According to r2SCAN, the Sc atom at the [1-210]-axis symmetric tilt grain boundary on the (10-11) plane of hcp Ru (one segregated atom for every 0.66 nm² of boundary) (remark: not checked against measurements) has a free-surface segregation energy, ΔE_seg^FS, relative to substitutional solute in bulk Ru, for the lowest-energy site on either fracture surface (negative = segregation favored) of -1.72 eV.